First-principles data

NiAl₅ [P4/mmm] / r2SCAN / mean Bader charge (Ni) -2.10 e / mean Bader charge (Al) 0.42 e
SrAuSi₂ [P2₁/m] / r2SCAN / mean Bader charge (Sr) 1.39 e / mean Bader charge (Au) -1.03 e / mean Bader charge (Si) -0.18 e
La₆CoRuIn₂ [Fm3̄m] / r2SCAN / mean Bader charge (La) 1.07 e / mean Bader charge (Co) -1.29 e / mean Bader charge (Ru) -1.48 e / mean Bader charge (In) -1.83 e
Ta₂CuZn [P4mm] / r2SCAN / mean Bader charge (Ta) 0.34 e / mean Bader charge (Cu) -0.48 e / mean Bader charge (Zn) -0.21 e
YBi2 [Pnma] / r2SCAN+rVV10 / mean Bader charge (Y) 1.60 e / mean Bader charge (Bi) -0.80 e
Cu₂MgSiSe₂S₂ [C2] / r2SCAN / mean Bader charge (Cu) 0.47 e / mean Bader charge (Mg) 1.66 e / mean Bader charge (Si) 2.40 e / mean Bader charge (Se) -1.17 e / mean Bader charge (S) -1.33 e
Tl2Mg(SeO4)2·6H2O [P21/c] / r2SCAN / mean Bader charge (Tl) 0.85 e / mean Bader charge (Mg) 1.78 e / mean Bader charge (H) 0.64 e / mean Bader charge (Se) 2.94 e / mean Bader charge (O) -1.22 e
V₆Fe₅Ru [Immm] / r2SCAN / mean Bader charge (V) 0.85 e / mean Bader charge (Fe) -0.72 e / mean Bader charge (Ru) -1.51 e
four-layer Aurivillius SBTi [Cmc2₁] / r2SCAN / mean Bader charge (Sr) 1.62 e / mean Bader charge (Bi) 1.99 e / mean Bader charge (Ti) 2.31 e / mean Bader charge (O) -1.26 e
Ba₂Ag₃Ga₅ [P4̄m2] / r2SCAN / mean Bader charge (Ba) 1.26 e / mean Bader charge (Ag) -0.43 e / mean Bader charge (Ga) -0.25 e
BaNi₆B₄ [P3̄m1] / r2SCAN / mean Bader charge (Ba) 1.28 e / mean Bader charge (Ni) 0.01 e / mean Bader charge (B) -0.33 e
CsTl₂AcBr₆ [R3] / r2SCAN+rVV10 / mean Bader charge (Cs) 0.86 e / mean Bader charge (Tl) 0.69 e / mean Bader charge (Ac) 2.17 e / mean Bader charge (Br) -0.73 e
MoCu₅ [P4/mmm] / r2SCAN / mean Bader charge (Mo) 0.30 e / mean Bader charge (Cu) -0.06 e
Ti₁₂TaSn₃ [Pmmm] / r2SCAN / mean Bader charge (Ti) 0.62 e / mean Bader charge (Ta) -2.08 e / mean Bader charge (Sn) -1.80 e
CdGa₂Cl₈ [C2/m] / r2SCAN+rVV10 / mean Bader charge (Cd) 1.23 e / mean Bader charge (Ga) 1.64 e / mean Bader charge (Cl) -0.57 e
BaLaSe₂ [R3̄m] / r2SCAN+rVV10 / mean Bader charge (Ba) 1.29 e / mean Bader charge (La) 1.67 e / mean Bader charge (Se) -1.48 e
NaInBr₃ [R3] / r2SCAN+rVV10 / mean Bader charge (Na) 0.88 e / mean Bader charge (In) 1.14 e / mean Bader charge (Br) -0.67 e
Ti₄Mo₃Ir [Pmmm] / r2SCAN / mean Bader charge (Ti) 1.20 e / mean Bader charge (Mo) -0.96 e / mean Bader charge (Ir) -1.95 e
K₂AgBi [Cmcm] / r2SCAN+rVV10 / mean Bader charge (K) 0.74 e / mean Bader charge (Ag) -0.35 e / mean Bader charge (Bi) -1.12 e
ThMn₄Al₈ [I4/mmm] / r2SCAN / mean Bader charge (Th) 1.41 e / mean Bader charge (Mn) -0.92 e / mean Bader charge (Al) 0.28 e
Ca₂ZrVO₆ [C2/m] / r2SCAN+U / mean Bader charge (Ca) 1.61 e / mean Bader charge (Zr) 2.61 e / mean Bader charge (V) 2.25 e / mean Bader charge (O) -1.35 e
NbV₇Mo₄ [P1̄] / r2SCAN / mean Bader charge (Nb) 0.04 e / mean Bader charge (V) 0.38 e / mean Bader charge (Mo) -0.67 e
C16H8O10Sc2 [I4122] / r2SCAN+rVV10 / mean Bader charge (Sc) 2.20 e / mean Bader charge (H) 0.21 e / mean Bader charge (C) 0.42 e / mean Bader charge (O) -1.28 e
C₂₂H₃₀MnN₁₂O₈ [P1̄] / r2SCAN+rVV10 / mean Bader charge (Mn) 1.57 e / mean Bader charge (C) 0.59 e / mean Bader charge (O) -1.26 e / mean Bader charge (N) -0.93 e / mean Bader charge (H) 0.23 e
C₁₂H₈MnN₁₀ [P1̄] / r2SCAN+rVV10 / mean Bader charge (Mn) 1.58 e / mean Bader charge (C) 0.77 e / mean Bader charge (N) -1.17 e / mean Bader charge (H) 0.12 e
LaAuPb [P6₃/mmc] / r2SCAN / mean Bader charge (La) 1.60 e / mean Bader charge (Au) -1.02 e / mean Bader charge (Pb) -0.58 e
Pt2CuB [Cmcm] / r2SCAN / mean Bader charge (Pt) -0.35 e / mean Bader charge (Cu) 0.35 e / mean Bader charge (B) 0.35 e
Pu7AsBr12 [R-3] / r2SCAN+U / mean Bader charge (Pu) 1.53 e / mean Bader charge (As) -1.79 e / mean Bader charge (Br) -0.74 e
C₂₂H₁₅Cl₂O₆P [P1] / r2SCAN+rVV10 / mean Bader charge (C) 0.14 e / mean Bader charge (H) 0.14 e / mean Bader charge (P) 3.01 e / mean Bader charge (O) -1.26 e / mean Bader charge (Cl) -0.26 e
hexagonal PtPb / r2SCAN / mean Bader charge (Pt) -0.68 e / mean Bader charge (Pb) 0.68 e
Y₃Ga₅SiO₁₄ [P3] / r2SCAN / mean Bader charge (Y) 2.30 e / mean Bader charge (Ga) 1.96 e / mean Bader charge (Si) 3.30 e / mean Bader charge (O) -1.43 e
BaPd₃Ge [Imma] / r2SCAN / mean Bader charge (Ba) 1.34 e / mean Bader charge (Pd) -0.49 e / mean Bader charge (Ge) 0.12 e